Crystal & Case & Functional & Remark & Result \\
\hline
indium gallium oxide (amorphous, 1 In per 5 Ga) & O atom (bonded to 1 In and 2 Ga at 1.82 to 2.13 Å), non-defective cell, melt-quench realization 3 & r2SCAN meta-GGA & such values missed their lab check; a learned potential made the glass & ¹⁷O quadrupole coupling constant (C_Q) 5.39 MHz; EFG asymmetry parameter η 0.22 \\
gallium zinc oxide (amorphous, 1 Ga per 5 Zn) & O atom (neighbours Zn at 1.97 Å (which has 4 O), Zn at 2.00 Å (3 O), Zn at 2.06 Å (4 O), Zn at 2.16 Å (4 O); 1.76 Å from the defect) at an O vacancy holding one H (charge -1; as H on metal; the missing O was bonded to 1 Ga and 3 Zn; nearest metals Ga at 1.7 Å, Zn at 1.8 Å, Zn at 2.3 Å, Zn at 2.6 Å and Zn at 3.1 Å) & LAK on r2SCAN geometries & such values missed their lab check; a learned potential made the glass; it may ionize in a larger cell; metals trap two of the electrons, and in HSE06 such forms are almost never as stable as charge +1; the sign means little, as η is near 1 & ¹⁷O quadrupole coupling constant (C_Q) 1.43 MHz; EFG asymmetry parameter η 0.94 \\
amorphous In-Zn oxide (In:Zn = 2:1) & O atom (bonded to 2 In and 2 Zn; 3.90 Å from the defect) at an O vacancy holding one H (charge -1; as H on metal; the missing O was bonded to 3 In; nearest metals In at 1.9 Å, In at 2.0 Å, In at 2.7 Å, Zn at 3.0 Å and Zn at 3.1 Å) & HSE06 on r2SCAN geometries & such values missed their lab check; a learned potential made the glass; it may ionize in a larger cell; metals trap two of the electrons, and in HSE06 such forms are almost never as stable as charge +1 & ¹⁷O quadrupole coupling constant (C_Q) 2.02 MHz \\
amorphous In-Ga-Zn oxide (In:Ga:Zn = 1:2:1) & O atom (bonded to 2 In, 1 Ga and 1 Zn at 1.94 to 2.30 Å), defect-free, quenched sample 8 & HSE06 on r2SCAN geometries & such values missed their lab check; a learned potential made the glass & ¹⁷O quadrupole coupling constant (C_Q) -1.95 MHz \\